monoclinic ZrO2 in P21/c, As on Zr's site, charge -2, spin 1/2, about C1 symmetry, nucleus: Zr with 7 O at 2.06 to 2.28 Å, 3.16 Å from the atom with the most spin by DD-PBE0 on HSE06 geometries (remark: this charge is never the stable one; the isotropic part lacks core polarization) => axial ⁹¹Zr hyperfine coupling b (A∥ = a + 2b) 0.38 MHz